At the DD-r2SCAN level, Si on C's site next to interstitial F in 4H-SiC (P63mc) (in its lowest form at each charge) (remark: not checked against measurements) shows a relaxation volume in charge state +1 with the Fermi level at the valence band maximum of 22.4 Å³, a relaxation volume (charge state +1, electron reservoir at the CBM) of 22.8 Å³, a sensitivity of the defect formation energy to biaxial tensile strain in the (001) plane, charge state +1, electron chemical potential at the VBM of -528 meV/%, a dE_f/dε for uniaxial stress ∥ [100] (ε > 0 in tension, q = +1, EF = E_VBM, min. over orientations) of -225 meV/% and a max ∂E_form/∂ε for [100] uniaxial stress, tension positive, maximum taken over orientations, charge state q = +1, εF = VBM of -203 meV/%.
At the r2SCAN level, Be on B's site next to interstitial H in cubic BAs (F-43m) (charge 0, Cs symmetry, atom: the defect's H, with 1 Be and 1 As as neighbours) shows a valence angle ∠(Be–H–As) of 104 °.